r2SCAN run on interface between Pt3Ru and a-ZrO2 (remark: a learned potential made the glass; this method failed a lab check: effective work function on HfO₂) finished: effective work function = 4.91 eV
r2SCAN+rVV10 with HSE06 band edges run on rhombohedral RbSmSe2(10-14) on zinc-blende zinc telluride (110) (remark: 4f levels left out) finished: valence band offset (RbSmSe2 relative to ZnTe) = -0.470 eV, conduction band offset (RbSmSe2 relative to ZnTe) = 0.00763 eV
r2SCAN+rVV10 run on cubic vanadium dihydride (111)/tetragonal tungsten disilicide (110) interface, fit 2 finished: work of separation = 2.83 J/m^2, minimum distance across the interface d_min = 1.91 angstrom, Φ(VH2) − Φ(WSi2) = 0.165 eV
r2SCAN+rVV10 with HSE06 band edges run on cubic yttrium nitride (100) on hexagonal aluminum nitride (10-10) finished: valence band offset (YN relative to AlN) = 1.47 eV, conduction band offset (YN relative to AlN) = -3.11 eV
r2SCAN+rVV10 run on face-centered cubic silver(111)/orthorhombic BaPdS2(010) interface, fit 3 (remark: this method failed a lab check: work of separation) finished: work of separation = 0.745 J/m^2
r2SCAN+rVV10 run on trigonal titanium ditelluride (0001)/rhombohedral Bi2Te2Se(0001) interface (remark: this method failed a lab check: work of separation) finished: work of separation = 0.257 J/m^2
r2SCAN+rVV10 run on tantalum pentoxide (100)/rhodium(001) interface finished: metal–substrate distance = 1.66 angstrom
r2SCAN+rVV10 with HSE06 band edges run on P42/mnm MgTa2O6(101) on P2/c InTaO4(010) finished: valence band offset (MgTa2O6 relative to InTaO4) = -0.455 eV, conduction band offset (MgTa2O6 relative to InTaO4) = -1.37 eV
r2SCAN+rVV10 run on Fm-3m Ir(110) on Pnma YScO3(100) finished: minimum distance across the interface d_min = 2.01 angstrom, interface dipole (ID) = 1.11 eV
r2SCAN+rVV10 run on Fd-3m Ag2MoO4(110) on Pnma CaSc2O4(001) finished: work of separation = 1.68 J/m^2, minimum distance across the interface d_min = 2.06 angstrom, interface dipole (ID) = 0.234 eV
r2SCAN+rVV10 run on enargite-type copper selenophosphate (010)/cubic cadmium fluoride (111) interface finished: work of separation = 0.529 J/m^2, minimum distance across the interface d_min = 2.17 angstrom, interface dipole (ID) = 0.0397 eV
r2SCAN+rVV10 run on P6/mmm ZrB2(10-11) on P42/mnm GeO2(110) (remark: this method failed a lab check: work of separation) finished: work of separation = 1.74 J/m^2
r2SCAN+rVV10 with HSE06 band edges run on cubic silicon(111) on hexagonal neodymium oxide (0001) (remark: 4f levels left out) finished: valence band offset (Si relative to Nd2O3) = 3.61 eV, conduction band offset (Si relative to Nd2O3) = -0.550 eV
r2SCAN+rVV10 with HSE06 band edges run on Pnnm OsP2(101) on P4/nmm LaOF(100), fit 2 finished: valence band offset (OsP2 relative to LaOF) = 2.52 eV, conduction band offset (OsP2 relative to LaOF) = -2.50 eV
r2SCAN+rVV10 run on Re(0001) on TaC(110) (rock salt structure) finished: work of separation = 5.80 J/m^2, metal–substrate work of adhesion Wa (not exceeding 2σ_metal) = 5.80 J/m^2, contact angle (CA) = 36.0 deg, metal–substrate distance = 2.07 angstrom
r2SCAN+rVV10 run on cubic gallium arsenide (110)/orthorhombic dicalcium silicate (100) interface finished: work of separation = 0.456 J/m^2, minimum distance across the interface d_min = 1.97 angstrom, interface dipole (ID) = 1.73 eV
r2SCAN+rVV10 run on tetragonal Hf5Te4(100)/tetragonal iron platinum (100) interface finished: work of separation = 3.08 J/m^2, minimum distance across the interface d_min = 2.64 angstrom, Φ(Hf5Te4) − Φ(FePt) = -1.35 eV
r2SCAN+rVV10 with HSE06 band edges run on cubic praseodymium nitride (100) on cubic germanium(100) (remark: 4f levels left out) finished: valence band offset (PrN relative to Ge) = -0.274 eV, conduction band offset (PrN relative to Ge) = -0.527 eV
HSE06 + SOC run on InxAl1−xAs (x = 0.3125)/GaAs1−xSbx (x = 0.3125) heterojunction on InP(110) finished: conduction band offset (GaAs0.6875Sb0.3125 relative to In0.3125Al0.6875As) = -0.428 eV, valence band offset (In0.3125Al0.6875As relative to GaAs0.6875Sb0.3125) = -0.655 eV, calculated bandgap of In0.3125Al0.6875As = 1.63 eV, calculated bandgap of GaAs0.6875Sb0.3125 = 0.549 eV
r2SCAN+rVV10 run on rhombohedral praseodymium aluminate (11-20)/cubic silicon(110) interface, fit 2 finished: work of separation = 2.24 J/m^2, minimum distance across the interface d_min = 1.74 angstrom, interface dipole (ID) = -2.40 eV
r2SCAN+rVV10 with HSE06 band edges run on rhombohedral gallium oxide (01-12) on monoclinic AlGa3N4(010) [wurtzite (11-20)] finished: valence band offset (Ga2O3 relative to AlGa3N4) = -1.28 eV, conduction band offset (Ga2O3 relative to AlGa3N4) = -0.376 eV
r2SCAN+rVV10 run on Ia-3d Y3Al5O12(110) on I4/mcm SrS2(112) finished: work of separation = 1.58 J/m^2, minimum distance across the interface d_min = 2.29 angstrom, interface dipole (ID) = -0.869 eV
r2SCAN+rVV10 run on I-42d CuInSe2(101) on P63/mmc WSe2(0001) finished: work of separation = 0.220 J/m^2, minimum distance across the interface d_min = 3.41 angstrom, interface dipole (ID) = 0.0459 eV
r2SCAN+rVV10 run on ditungsten carbide (111)/gallium(010) interface finished: work of separation = 2.97 J/m^2, contact angle (CA) = 0 deg, metal–substrate distance = 1.28 angstrom
r2SCAN+rVV10 run on cubic lanthanum monoselenide (100)/orthorhombic platinum digermanide (110) interface finished: work of separation = 1.61 J/m^2, minimum distance across the interface d_min = 2.82 angstrom, Φ(LaSe) − Φ(PtGe2) = -2.14 eV
r2SCAN+rVV10 run on Pnma SrZrO3(001) on I-42d AgInS2(110) finished: work of separation = 1.19 J/m^2, minimum distance across the interface d_min = 2.11 angstrom, interface dipole (ID) = -1.08 eV
r2SCAN run on lithium contact to cadmium selenide (0001) finished: interface energy = -3.94 J/m^2
r2SCAN+rVV10 run on cubic calcium oxide (100)/rhombohedral barium hexafluorogermanate (11-20) interface finished: work of separation = 0.511 J/m^2, minimum distance across the interface d_min = 2.36 angstrom, interface dipole (ID) = -0.851 eV
r2SCAN+rVV10 run on Fm-3m CoSi2(111) on Pmn21 Ag3PSe4(110) (remark: this method failed a lab check: work of separation) finished: work of separation = 1.18 J/m^2
r2SCAN+rVV10 run on cubic potassium nickel trifluoride (100)/tetragonal Bi2OS2(001) interface finished: work of separation = 1.24 J/m^2, minimum distance across the interface d_min = 2.40 angstrom, interface dipole (ID) = 0.635 eV
r2SCAN+rVV10 with HSE06 band edges run on monoclinic arsenic telluride (001) on tetragonal thulium oxyiodide (001) (remark: 4f levels left out) finished: valence band offset (As2Te3 relative to TmOI) = 1.78 eV, conduction band offset (As2Te3 relative to TmOI) = -1.57 eV
r2SCAN+rVV10 with HSE06 band edges run on cubic V3Sn(111)/rhombohedral cesium dichloroiodide (01-12) (remark: this method failed a lab check: a barrier's change between two metals on one substrate) finished: electron Schottky barrier = 0.909 eV, hole Schottky barrier = 2.30 eV